Computed values

Formula & Symmetry & System & Theory & Remark & Result \\
\hline
Sc2Ni2Sn & P4/mbm & (100) surface, 7.1 Å film & DFT (PBE) & - & work function 3.45 eV \\
tetragonal In5AlP6 & P-4m2, No. 115 & - & r2SCAN0 & - & calculated widest gap near the Fermi level 2.804 eV; calculated gap between filled and empty levels 2.804 eV \\
orthorhombic GeSeS & Ima2, No. 46 & - & PET-OMAD-S (machine-learned potential) & doubtful: it includes the strain energy of another functional's geometry & energy of mixing from GeSe2 and GeS2 in the Ibam structure 3.513 meV/atom \\
Cs2BrI & P4/mmm & (110) surface, 6.2 Å film & DFT (PBE) & - & calculated smallest direct gap 3.666 eV \\
cubic Ag4SO & P-43m, No. 215 & - & DFT-LDA & - & volume 20.3 Å³/atom \\
orthorhombic InGa5As6 & Pmm2, No. 25 & - & HSE06@PBE & - & calculated widest gap near the Fermi level 0.904 eV; calculated gap between filled and empty levels 0.904 eV \\
pyrochlore In2Mn2O7 & - & - & DFT (PBE) & - & calculated widest gap near the Fermi level 0.415 eV; calculated gap between filled and empty levels 0.415 eV \\
(100)-oriented tetragonal BSbO4 surface & I-4, No. 82 & 4.8 Å film & HSE06@PBE & - & calculated band gap 5.38 eV \\
monoclinic In2Ga4SeS5 & Cm, No. 8 & 2D form, 1 layer & PBE0@PBE & doubtful & electron affinity 3.45 eV \\
(10-10)-oriented rhombohedral CoNi surface & R-3m, No. 166 & 3.5 Å film & SevenNet-l3i5 (machine-learned potential) & - & surface energy 2.22 J/m2 \\
cristobalite-type BPO4 & I-4, No. 82 & tin substitutional on phosphorus, 1 in 5 & DFT (PBEsol) & - & substitution energy 5.81 eV \\
GaTe & - & neutral gallium-site vacancy in a sheet, 36-atom cell, Te-rich & PET-OMat-S (machine-learned potential) & - & formation energy 1.05 eV \\
monoclinic Sn4Se5S3 & Cm, No. 8 & - & r2SCAN+D3(BJ)-ATM & - & calculated smallest direct gap 1.241 eV \\
rhombohedral ZnSiN2 & R3m, No. 160 & - & DFT (PBEsol) & - & lowest optical phonon at the zone centre (negative if imaginary) 164.0 cm⁻¹ \\
RhO2 & P42/mnm & (100) surface, 4.5 Å film & DFT (PBEsol) & - & mean distance to the nearest neighbour 1.919 Å; distance between the film's outermost nuclei 3.928 Å; shortest distance between two atoms 1.916 Å \\
(010)-oriented monoclinic Na2CdSnSe4 surface & C2/m, No. 12 & 9.9 Å film & PET-OMat-S (machine-learned potential) & - & surface energy 0.27 J/m2 \\